First-principles data

With DD-RSH-CAM, we obtain for an As(i) center in tetragonal GeO2 (remark: the guest may have taken a host atom's site) a distance between As and its nearest neighbor O in the +5 charge state of 1.76 Å.